the gas-phase abstraction Cu(iPr-amd) + CH3 → Cu(CH3CH(CH3)NC(CH2)NCH(CH3)CH3) + CH4 (iPr-amd: N,N'-diisopropylacetamidinate) was studied in transition-state theory with Eckart tunneling on r2SCAN-D4//ωB97X-D3(BJ) (remark: not checked against measurements), where its log10 of the bimolecular rate constant in cm³/(molecule·s) at 100 °C (high-pressure limit) equals -16.4, its log10 of the bimolecular rate constant in cm³/(molecule·s) at 200 °C (high-pressure limit) equals -15.9, its log10 of the bimolecular rate constant in cm³/(molecule·s) at 300 °C (high-pressure limit) equals -15.5 and its log10 of the bimolecular rate constant in cm³/(molecule·s) at 400 °C (high-pressure limit) equals -15.2.
the gas-phase protolysis Rh(CH2CHCH2)3 + HN(CH3)2 → Rh(CH2CHCH2)2(N(CH3)2) + CH3CHCH2 was studied in transition-state theory with Eckart tunneling on r2SCAN-D4//ωB97X-D3(BJ) (remark: the same calculation in ωB97M-V missed its lab check on rates), where its log10 of the bimolecular rate constant in cm³/(molecule·s) at 100 °C (high-pressure limit) equals -23.3, its log10 of the bimolecular rate constant in cm³/(molecule·s) at 200 °C (high-pressure limit) equals -21.6, its log10 of the bimolecular rate constant in cm³/(molecule·s) at 300 °C (high-pressure limit) equals -20.5 and its log10 of the bimolecular rate constant in cm³/(molecule·s) at 400 °C (high-pressure limit) equals -19.7.
the gas-phase silylation reaction RuCl2(CO)3 + SiH4 → Ru(SiH3)Cl(CO)3 + HCl was studied in transition-state theory with Eckart tunneling on r2SCAN-D4//ωB97X-D3(BJ) (remark: not checked against measurements), where its log10 of the bimolecular rate constant in cm³/(molecule·s) at 100 °C (high-pressure limit) equals -14.2, its log10 of the bimolecular rate constant in cm³/(molecule·s) at 200 °C (high-pressure limit) equals -14.0, its log10 of the bimolecular rate constant in cm³/(molecule·s) at 300 °C (high-pressure limit) equals -13.8 and its log10 of the bimolecular rate constant in cm³/(molecule·s) at 400 °C (high-pressure limit) equals -13.7.
Within transition-state theory with Eckart tunneling on PW6B95-D3(BJ)//ωB97X-D3(BJ), the gas-phase reaction HF + Si(NH2)3 → H + SiF(NH2)3 (second reactant: a molecular model of a K centre, which is a threefold Si with an unpaired electron; surface modeled: silicon nitride) (remark: not checked against measurements) is found to have a log10 of the bimolecular rate constant in cm³/(molecule·s) at 100 °C (high-pressure limit) of -18.5, a log10 of the bimolecular rate constant in cm³/(molecule·s) at 200 °C (high-pressure limit) of -17.4, a log10 of the bimolecular rate constant in cm³/(molecule·s) at 300 °C (high-pressure limit) of -16.7 and a log10 of the bimolecular rate constant in cm³/(molecule·s) at 400 °C (high-pressure limit) of -16.1.
Within transition-state theory with Eckart tunneling on r2SCAN-D4//ωB97X-D3(BJ), gas-phase abstraction from MoO2I2 by atomic hydrogen to form MoO2I and HI (remark: not checked against measurements; in ωB97M-V at 300 °C it's limited by collisions, so only an upper bound; part of the path wasn't followed, so the barrier may be higher; a far lower saddle may exist; overstated, as the saddle lies below the reactants) is found to have a log10 of the bimolecular rate constant in cm³/(molecule·s) at 100 °C (high-pressure limit) of -8.7, a log10 of the bimolecular rate constant in cm³/(molecule·s) at 200 °C (high-pressure limit) of -8.6, a log10 of the bimolecular rate constant in cm³/(molecule·s) at 300 °C (high-pressure limit) of -8.6 and a log10 of the bimolecular rate constant in cm³/(molecule·s) at 400 °C (high-pressure limit) of -8.5.
the gas-phase reaction HfCp2Cl2 + cyclo[OSiH2OSiH2OSiH2] → Hf(OSiH2OSiH2OSiH2Cl)Cp2Cl (second reactant: a molecular model of a siloxane ring of three Si; surface modeled: silica) was studied in transition-state theory with Eckart tunneling on PW6B95-D3(BJ)//ωB97X-D3(BJ) (remark: not checked against measurements), where its log10 of the bimolecular rate constant in cm³/(molecule·s) at 100 °C (high-pressure limit) equals -27.6, its log10 of the bimolecular rate constant in cm³/(molecule·s) at 200 °C (high-pressure limit) equals -25.2, its log10 of the bimolecular rate constant in cm³/(molecule·s) at 300 °C (high-pressure limit) equals -23.6 and its log10 of the bimolecular rate constant in cm³/(molecule·s) at 400 °C (high-pressure limit) equals -22.4.
Within transition-state theory with Eckart tunneling on PW6B95-D3(BJ)//ωB97X-D3(BJ), the gas-phase reaction RuCp2 + C6H5OH → Ru(OC6H5)Cp + CpH (second reactant: a molecular model of a phenolic hydroxyl; surface modeled: an oxidised carbon mask, or a resist) (remark: not checked against measurements) is found to have a log10 of the bimolecular rate constant in cm³/(molecule·s) at 100 °C (high-pressure limit) of -41.2, a log10 of the bimolecular rate constant in cm³/(molecule·s) at 200 °C (high-pressure limit) of -35.5, a log10 of the bimolecular rate constant in cm³/(molecule·s) at 300 °C (high-pressure limit) of -31.9 and a log10 of the bimolecular rate constant in cm³/(molecule·s) at 400 °C (high-pressure limit) of -29.3.
Within transition-state theory with Eckart tunneling on r2SCAN-D4//ωB97X-D3(BJ), the gas-phase conversion of TiI4 to TiClI3 via protonolysis by HCl with release of HI (remark: the same calculation in ωB97M-V missed its lab check on rates) is found to have a log10 of the bimolecular rate constant in cm³/(molecule·s) at 100 °C (high-pressure limit) of -18.3, a log10 of the bimolecular rate constant in cm³/(molecule·s) at 200 °C (high-pressure limit) of -16.9, a log10 of the bimolecular rate constant in cm³/(molecule·s) at 300 °C (high-pressure limit) of -16.0 and a log10 of the bimolecular rate constant in cm³/(molecule·s) at 400 °C (high-pressure limit) of -15.3.
the homogeneous gas reaction in which TaF5 and SiCl4 swap ligands to yield TaClF4 and SiCl3F was studied in transition-state theory with Eckart tunneling on r2SCAN-D4//ωB97X-D3(BJ) (remark: not checked against measurements), where its log10 of the bimolecular rate constant in cm³/(molecule·s) at 100 °C (high-pressure limit) equals -22.4, its log10 of the bimolecular rate constant in cm³/(molecule·s) at 200 °C (high-pressure limit) equals -20.8, its log10 of the bimolecular rate constant in cm³/(molecule·s) at 300 °C (high-pressure limit) equals -19.7 and its log10 of the bimolecular rate constant in cm³/(molecule·s) at 400 °C (high-pressure limit) equals -18.9.
the oxidative addition reaction Rh(acac)(CO) + CH3OH → RhH(CH3O)(acac)(CO) in the gas phase (acac: acetylacetonate) was studied in transition-state theory with Eckart tunneling on ωB97M-V//ωB97X-D3(BJ) (remark: this method missed its lab check on rates; may be far slower at low pressure), where its log10 of the bimolecular rate constant in cm³/(molecule·s) at 100 °C (high-pressure limit) equals -17.2, its log10 of the bimolecular rate constant in cm³/(molecule·s) at 200 °C (high-pressure limit) equals -16.7, its log10 of the bimolecular rate constant in cm³/(molecule·s) at 300 °C (high-pressure limit) equals -16.3 and its log10 of the bimolecular rate constant in cm³/(molecule·s) at 400 °C (high-pressure limit) equals -16.0.
Within transition-state theory with Eckart tunneling on r2SCAN-D4//ωB97X-D3(BJ), the gas-phase reaction Si(CH3)3(NHSi(CH3)3) + Si(O)(OSiH3)3 → Si(CH2)(CH3)2(NHSi(CH3)3) + Si(OH)(OSiH3)3 (second reactant: a molecular model of a non-bridging oxygen, which is an Si-O radical; surface modeled: silica) (remark: not checked against measurements; overstated, as the saddle lies below the reactants) is found to have a log10 of the bimolecular rate constant in cm³/(molecule·s) at 100 °C (high-pressure limit) of -12.1, a log10 of the bimolecular rate constant in cm³/(molecule·s) at 200 °C (high-pressure limit) of -13.3, a log10 of the bimolecular rate constant in cm³/(molecule·s) at 300 °C (high-pressure limit) of -14.1 and a log10 of the bimolecular rate constant in cm³/(molecule·s) at 400 °C (high-pressure limit) of -14.6.
Within transition-state theory with Eckart tunneling on PBE0-D3(BJ)//ωB97X-D3(BJ), the gas-phase reaction C6H5NH2 + cyclo[NHSiH2NHSiH2] → C6H5NHSiH2NHSiH2NH2 (second reactant: a molecular model of a silazane ring of two Si; surface modeled: silicon nitride) (remark: not checked against measurements; a structure keeps a stray imaginary mode) is found to have a log10 of the bimolecular rate constant in cm³/(molecule·s) at 100 °C (high-pressure limit) of -23.0, a log10 of the bimolecular rate constant in cm³/(molecule·s) at 200 °C (high-pressure limit) of -21.4, a log10 of the bimolecular rate constant in cm³/(molecule·s) at 300 °C (high-pressure limit) of -20.4 and a log10 of the bimolecular rate constant in cm³/(molecule·s) at 400 °C (high-pressure limit) of -19.7.
the gas-phase ligand exchange MoO2Cl2 + SiH3N(CH3)2 → MoO2(N(CH3)2)Cl + SiH3Cl was studied in transition-state theory with Eckart tunneling on CCSD(T)//ωB97X-D3(BJ) (remark: not checked against measurements; its basis overbinds saddles with such heavy atoms, so the barrier is probably too low), where its log10 of the bimolecular rate constant in cm³/(molecule·s) at 100 °C (high-pressure limit) equals -18.5, its log10 of the bimolecular rate constant in cm³/(molecule·s) at 200 °C (high-pressure limit) equals -18.0, its log10 of the bimolecular rate constant in cm³/(molecule·s) at 300 °C (high-pressure limit) equals -17.6 and its log10 of the bimolecular rate constant in cm³/(molecule·s) at 400 °C (high-pressure limit) equals -17.4.
Within transition-state theory with Eckart tunneling on ωB97M-V//ωB97X-D3(BJ), the gas-phase protolysis Ir(MeCp)(cod) + HCl → Ir(cod)Cl + MeCpH (MeCpH: 1-methylcyclopentadiene, cod: 1,5-cyclooctadiene) (remark: this method missed its lab check on rates) is found to have a log10 of the bimolecular rate constant in cm³/(molecule·s) at 100 °C (high-pressure limit) of -28.3, a log10 of the bimolecular rate constant in cm³/(molecule·s) at 200 °C (high-pressure limit) of -25.2, a log10 of the bimolecular rate constant in cm³/(molecule·s) at 300 °C (high-pressure limit) of -23.2 and a log10 of the bimolecular rate constant in cm³/(molecule·s) at 400 °C (high-pressure limit) of -21.8.
the gas-phase reaction Ru(dmpd)2 + Si(NH2)4 → Ru(NHSi(NH2)3)(dmpd) + Hdmpd (second reactant: a molecular model of an amino group; surface modeled: silicon nitride; Hdmpd: 2,4-dimethyl-1,3-pentadiene, dmpd: 2,4-dimethylpentadienyl) was studied in transition-state theory with Eckart tunneling on PW6B95-D3(BJ)//ωB97X-D3(BJ) (remark: not checked against measurements), where its log10 of the bimolecular rate constant in cm³/(molecule·s) at 100 °C (high-pressure limit) equals -27.5, its log10 of the bimolecular rate constant in cm³/(molecule·s) at 200 °C (high-pressure limit) equals -25.0, its log10 of the bimolecular rate constant in cm³/(molecule·s) at 300 °C (high-pressure limit) equals -23.4 and its log10 of the bimolecular rate constant in cm³/(molecule·s) at 400 °C (high-pressure limit) equals -22.2.
Within transition-state theory with Eckart tunneling on PBE0-D3(BJ)//ωB97X-D3(BJ), the gas-phase reaction MoOF4 + Si(OH)(OSiH3)3 → MoO(OSi(OSiH3)3)F3 + HF (second reactant: a molecular model of a lone silanol; surface modeled: silica) (remark: not checked against measurements) is found to have a log10 of the bimolecular rate constant in cm³/(molecule·s) at 100 °C (high-pressure limit) of -17.7, a log10 of the bimolecular rate constant in cm³/(molecule·s) at 200 °C (high-pressure limit) of -17.4, a log10 of the bimolecular rate constant in cm³/(molecule·s) at 300 °C (high-pressure limit) of -17.3 and a log10 of the bimolecular rate constant in cm³/(molecule·s) at 400 °C (high-pressure limit) of -17.1.
Within transition-state theory with Eckart tunneling on PW6B95-D3(BJ)//ωB97X-D3(BJ), the gas-phase protolysis Si(CH3)3(N(CH3)2) + CH3OH → Si(CH3)3(OCH3) + HN(CH3)2 (remark: the same calculation in ωB97M-V missed its lab check on rates) is found to have a log10 of the bimolecular rate constant in cm³/(molecule·s) at 100 °C (high-pressure limit) of -26.0, a log10 of the bimolecular rate constant in cm³/(molecule·s) at 200 °C (high-pressure limit) of -23.7, a log10 of the bimolecular rate constant in cm³/(molecule·s) at 300 °C (high-pressure limit) of -22.1 and a log10 of the bimolecular rate constant in cm³/(molecule·s) at 400 °C (high-pressure limit) of -21.0.
Within transition-state theory with Eckart tunneling on PBE0-D3(BJ)//ωB97X-D3(BJ), the homogeneous gas reaction in which Ga(CH3)3 and SiH2I2 swap ligands to yield Ga(CH3)2I and SiH2ICH3 (remark: not checked against measurements) is found to have a log10 of the bimolecular rate constant in cm³/(molecule·s) at 100 °C (high-pressure limit) of -26.5, a log10 of the bimolecular rate constant in cm³/(molecule·s) at 200 °C (high-pressure limit) of -24.0, a log10 of the bimolecular rate constant in cm³/(molecule·s) at 300 °C (high-pressure limit) of -22.4 and a log10 of the bimolecular rate constant in cm³/(molecule·s) at 400 °C (high-pressure limit) of -21.2.
Within transition-state theory with Eckart tunneling on CCSD(T)//ωB97X-D3(BJ), the homogeneous gas reaction in which SiHCl3 and BH3 swap ligands to yield SiH2Cl2 and BH2Cl (remark: not checked against measurements) is found to have a log10 of the bimolecular rate constant in cm³/(molecule·s) at 100 °C (high-pressure limit) of -22.6, a log10 of the bimolecular rate constant in cm³/(molecule·s) at 200 °C (high-pressure limit) of -20.6, a log10 of the bimolecular rate constant in cm³/(molecule·s) at 300 °C (high-pressure limit) of -19.3 and a log10 of the bimolecular rate constant in cm³/(molecule·s) at 400 °C (high-pressure limit) of -18.3.
the gas-phase reaction HN(CH3)2 + cyclo[CH2SiH2CH2SiH2] → CH3N(CH3)SiH2CH2SiH2CH3 (second reactant: a molecular model of a carbosilane ring of two Si; surface modeled: a low-k organosilicate) was studied in transition-state theory with Eckart tunneling on PW6B95-D3(BJ)//ωB97X-D3(BJ) (remark: not checked against measurements), where its log10 of the bimolecular rate constant in cm³/(molecule·s) at 100 °C (high-pressure limit) equals -29.2, its log10 of the bimolecular rate constant in cm³/(molecule·s) at 200 °C (high-pressure limit) equals -26.1, its log10 of the bimolecular rate constant in cm³/(molecule·s) at 300 °C (high-pressure limit) equals -24.1 and its log10 of the bimolecular rate constant in cm³/(molecule·s) at 400 °C (high-pressure limit) equals -22.6.
gas-phase abstraction from ScCl3 by atomic hydrogen to form ScCl2 and HCl was studied in transition-state theory with Eckart tunneling on ωB97M-V//ωB97X-D3(BJ) (remark: not checked against measurements; in ωB97M-V at 300 °C it's limited by the products' separation, so only an upper bound; overstated, as the saddle lies below the reactants), where its log10 of the bimolecular rate constant in cm³/(molecule·s) at 100 °C (high-pressure limit) equals -15.5, its log10 of the bimolecular rate constant in cm³/(molecule·s) at 200 °C (high-pressure limit) equals -13.9, its log10 of the bimolecular rate constant in cm³/(molecule·s) at 300 °C (high-pressure limit) equals -12.8 and its log10 of the bimolecular rate constant in cm³/(molecule·s) at 400 °C (high-pressure limit) equals -12.1.
the gas-phase oxidative addition NiCl2 + H2O → NiH(OH)Cl2 was studied in transition-state theory with Eckart tunneling on PW6B95-D3(BJ)//ωB97X-D3(BJ) (remark: the same calculation in ωB97M-V missed its lab check on rates; needs a change of spin, so may be far slower; may be far slower at low pressure; a path in another spin may be far faster), where its decadic logarithm of the infinite-pressure rate coefficient in cm³ s⁻¹ molecule⁻¹ for the triplet route at 100 °C equals -53.3, its decadic logarithm of the infinite-pressure rate coefficient in cm³ s⁻¹ molecule⁻¹ for the triplet route at 200 °C equals -44.4, its decadic logarithm of the infinite-pressure rate coefficient in cm³ s⁻¹ molecule⁻¹ for the triplet route at 300 °C equals -38.5 and its decadic logarithm of the infinite-pressure rate coefficient in cm³ s⁻¹ molecule⁻¹ for the triplet route at 400 °C equals -34.4.
the gas-phase reaction HN(CH3)2 + Si(NH2)4 → NH3 + Si(NH2)3(N(CH3)2) (second reactant: a molecular model of an amino group; surface modeled: silicon nitride) was studied in transition-state theory with Eckart tunneling on ωB97M-V//ωB97X-D3(BJ) (remark: not checked against measurements; part of the path wasn't followed, so the barrier may be higher), where its log10 of the bimolecular rate constant in cm³/(molecule·s) at 100 °C (high-pressure limit) equals -29.4, its log10 of the bimolecular rate constant in cm³/(molecule·s) at 200 °C (high-pressure limit) equals -26.5, its log10 of the bimolecular rate constant in cm³/(molecule·s) at 300 °C (high-pressure limit) equals -24.5 and its log10 of the bimolecular rate constant in cm³/(molecule·s) at 400 °C (high-pressure limit) equals -23.0.
the gas-phase reaction H2O + cyclo[OSiH2OSiH2OSiH2] → HOSiH2OSiH2OSiH2OH (second reactant: a molecular model of a siloxane ring of three Si; surface modeled: silica) was studied in transition-state theory with Eckart tunneling on PBE0-D3(BJ)//ωB97X-D3(BJ) (remark: not checked against measurements), where its log10 of the bimolecular rate constant in cm³/(molecule·s) at 100 °C (high-pressure limit) equals -26.9, its log10 of the bimolecular rate constant in cm³/(molecule·s) at 200 °C (high-pressure limit) equals -23.9, its log10 of the bimolecular rate constant in cm³/(molecule·s) at 300 °C (high-pressure limit) equals -22.0 and its log10 of the bimolecular rate constant in cm³/(molecule·s) at 400 °C (high-pressure limit) equals -20.5.
Within transition-state theory with Eckart tunneling on PW6B95-D3(BJ)//ωB97X-D3(BJ), the gas-phase conversion of SiHCl3 to SiCl3OCH3 via protonolysis by CH3OH with release of H2 (remark: the same calculation in ωB97M-V missed its lab check on rates) is found to have a log10 of the bimolecular rate constant in cm³/(molecule·s) at 100 °C (high-pressure limit) of -30.1, a log10 of the bimolecular rate constant in cm³/(molecule·s) at 200 °C (high-pressure limit) of -26.9, a log10 of the bimolecular rate constant in cm³/(molecule·s) at 300 °C (high-pressure limit) of -24.7 and a log10 of the bimolecular rate constant in cm³/(molecule·s) at 400 °C (high-pressure limit) of -23.1.
the gas-phase oxygen transfer PtCl2(CO) + N2O → PtOCl2(CO) + N2 was studied in transition-state theory with Eckart tunneling on ωB97M-V//ωB97X-D3(BJ) (remark: this method missed its lab check on rates; needs a change of spin, so may be far slower; strong spin-orbit coupling is left out), where its log10 of the high-pressure-limit rate constant (cm³ molecule⁻¹ s⁻¹) for the singlet pathway at 100 °C equals -28.1, its log10 of the high-pressure-limit rate constant (cm³ molecule⁻¹ s⁻¹) for the singlet pathway at 200 °C equals -24.8, its log10 of the high-pressure-limit rate constant (cm³ molecule⁻¹ s⁻¹) for the singlet pathway at 300 °C equals -22.7 and its log10 of the high-pressure-limit rate constant (cm³ molecule⁻¹ s⁻¹) for the singlet pathway at 400 °C equals -21.1.
Within transition-state theory with Eckart tunneling on PW6B95-D3(BJ)//ωB97X-D3(BJ), the gas-phase ligand exchange Ir(acac)(CO)2 + Al(CH3)3 → Ir(CH3)(CO)2 + Al(acac)(CH3)2 (acac: acetylacetonate) (remark: not checked against measurements; overstated, as the saddle lies below the reactants) is found to have a log10 of the bimolecular rate constant in cm³/(molecule·s) at 100 °C (high-pressure limit) of -15.0, a log10 of the bimolecular rate constant in cm³/(molecule·s) at 200 °C (high-pressure limit) of -15.1, a log10 of the bimolecular rate constant in cm³/(molecule·s) at 300 °C (high-pressure limit) of -15.0 and a log10 of the bimolecular rate constant in cm³/(molecule·s) at 400 °C (high-pressure limit) of -15.0.
Within transition-state theory with Eckart tunneling on CCSD(T)//ωB97X-D3(BJ), the gas-phase conversion of SiH2Cl2 to SiHCl2OCH(CH3)2 via protonolysis by CH3CH(CH3)OH with release of H2 (remark: the same calculation in ωB97M-V missed its lab check on rates) is found to have a log10 of the bimolecular rate constant in cm³/(molecule·s) at 100 °C (high-pressure limit) of -30.6, a log10 of the bimolecular rate constant in cm³/(molecule·s) at 200 °C (high-pressure limit) of -27.5, a log10 of the bimolecular rate constant in cm³/(molecule·s) at 300 °C (high-pressure limit) of -25.4 and a log10 of the bimolecular rate constant in cm³/(molecule·s) at 400 °C (high-pressure limit) of -23.9.
the homogeneous gas reaction in which BCl3 and AlI3 swap ligands to yield BCl2I and AlClI2 was studied in transition-state theory with Eckart tunneling on ωB97M-V//ωB97X-D3(BJ) (remark: not checked against measurements; overstated, as the saddle lies below the reactants), where its log10 of the bimolecular rate constant in cm³/(molecule·s) at 100 °C (high-pressure limit) equals -14.2, its log10 of the bimolecular rate constant in cm³/(molecule·s) at 200 °C (high-pressure limit) equals -14.4, its log10 of the bimolecular rate constant in cm³/(molecule·s) at 300 °C (high-pressure limit) equals -14.4 and its log10 of the bimolecular rate constant in cm³/(molecule·s) at 400 °C (high-pressure limit) equals -14.4.
Within transition-state theory with Eckart tunneling on r2SCAN-D4//ωB97X-D3(BJ), the O-transfer channel of the gas-phase WO2Cl2 + CO reaction leading to WOCl2 + CO2 (remark: the same calculation in ωB97M-V missed its lab check on rates; needs a change of spin, so may be far slower; strong spin-orbit coupling is left out) is found to have a log10 of the high-pressure-limit rate constant (cm³ molecule⁻¹ s⁻¹) for the singlet pathway at 100 °C of -25.6, a log10 of the high-pressure-limit rate constant (cm³ molecule⁻¹ s⁻¹) for the singlet pathway at 200 °C of -22.5, a log10 of the high-pressure-limit rate constant (cm³ molecule⁻¹ s⁻¹) for the singlet pathway at 300 °C of -20.8 and a log10 of the high-pressure-limit rate constant (cm³ molecule⁻¹ s⁻¹) for the singlet pathway at 400 °C of -19.7.
the gas-phase protolysis WH2Cp2 + HI → WHCp2I + H2 was studied in transition-state theory with Eckart tunneling on r2SCAN-D4//ωB97X-D3(BJ) (remark: the same calculation in ωB97M-V missed its lab check on rates), where its log10 of the bimolecular rate constant in cm³/(molecule·s) at 100 °C (high-pressure limit) equals -24.3, its log10 of the bimolecular rate constant in cm³/(molecule·s) at 200 °C (high-pressure limit) equals -21.9, its log10 of the bimolecular rate constant in cm³/(molecule·s) at 300 °C (high-pressure limit) equals -20.3 and its log10 of the bimolecular rate constant in cm³/(molecule·s) at 400 °C (high-pressure limit) equals -19.1.
the reaction RuCl4(g) + SiH3N(CH3)2(g) → Ru(N(CH3)2)Cl3(g) + SiH3Cl(g) (ligand exchange) was studied in transition-state theory with Eckart tunneling on PBE0-D3(BJ)//ωB97X-D3(BJ) (ωB97X-V for some structures) (remark: not checked against measurements; a ground state's spin is unsure; overstated, as the saddle lies below the reactants), where its log10 of the bimolecular rate constant in cm³/(molecule·s) at 100 °C (high-pressure limit) equals -11.5, its log10 of the bimolecular rate constant in cm³/(molecule·s) at 200 °C (high-pressure limit) equals -12.4, its log10 of the bimolecular rate constant in cm³/(molecule·s) at 300 °C (high-pressure limit) equals -12.9 and its log10 of the bimolecular rate constant in cm³/(molecule·s) at 400 °C (high-pressure limit) equals -13.3.